Calculated properties

1. TiAlN2 (I41/amd), Bi on N's site, an ordered alloy: r²SCAN Bader charge of Bi -1.46 e, magnetic moment of Bi 0 μB, relaxation volume 28.9 Å³, shortest Bi-Al distance 2.33 Å, shortest Bi-Ti distance 2.41 Å, shortest Bi-N distance 2.90 Å